1. F at the Σ11 (332)[1-10] symmetric tilt grain boundary in bcc Mo, interstitial, 1.07 solute atoms per nm²: r²SCAN shortest F-Mo distance 2.15 Å, Bader charge of the F solute -0.81 e, expansion normal to the boundary, relative to the clean one 0.05 Å
2. Mo3Al (#223), F trapped at a vacancy of Al, F in 5-fold Mo coordination: r²SCAN shortest F-Mo distance 2.16 Å, distance of F from the nearest ideal Al site (a vacated one) 0.89 Å